First-principles data

BeZn$_{4}$SeTe$_{4}$ [Imm2, orthorhombic]; r2SCAN; formation energy from the elements -0.58 eV per atom
Au$_{2}$AgIn [I4/mmm, tetragonal]; RPA@r²SCAN (remark: doubtful: it includes the strain energy of another functional's geometry); formation energy from the elements -0.14 eV per atom
Au$_{3}$AlGa$_{2}$O$_{6}$ [C2/m, monoclinic]; MS-PBEl; formation energy from the elements -1.33 eV per atom
CsCuCdTe$_{2}$ [Cmme, orthorhombic]; PBEsol; formation energy from the elements -0.47 eV per atom
Zn$_{4}$SSe$_{2}$Te [Pmm2, orthorhombic]; r²SCAN+D3(BJ)-ATM; formation energy from the elements -0.79 eV per atom
Mg6La4AgAu [Fmm2]; HSE06; formation energy from the elements -0.24 eV per atom
LaSr$_{2}$Ca$_{3}$ [P4/mmm, tetragonal]; PBEsol; formation energy from the elements 0.06 eV per atom
Pd$_{8}$Ga [I4/mmm, tetragonal]; PET-MAD-S 1.6 (machine-learned potential); formation energy from the elements -0.24 eV per atom